{"formula": "In-Ga-Zn oxide (amorphous, 2:3:1 metal atomic ratio)", "case": "Ga atom (neighbours O at 1.86, 1.86, 1.91 and 2.11 Å; H at 1.63 Å; nearest metal Zn at 2.97 Å; 1.63 Å from the defect) at an O vacancy holding one H (charge -1; as H on metal; the missing O was bonded to 1 In, 2 Ga and 1 Zn; nearest metals Ga at 1.6 Å, Ga at 1.8 Å, Zn at 2.5 Å, In at 2.8 Å and Ga at 3.3 Å)", "xc": "r2SCAN meta-GGA", "remark": "such values missed their lab check; a learned potential made the glass; metals trap two of the electrons, and in HSE06 such forms are almost never as stable as charge +1", "⁷¹Ga quadrupolar coupling constant C_Q [MHz]": -11.9, "EFG asymmetry parameter η": 0.49}